Calculated properties

We ran r2SCAN on Y2Ir5ZnB2 (P4/mbm) and found that its calculated bandgap energy is 0.00 eV. We ran r2SCAN on YPd9Al2 (P4/mmm) and found that its Im ε<sub>inter</sub> at ħω = 3 eV is 13 and its Im ε<sub>inter</sub> at ħω = 5 eV is 7.1.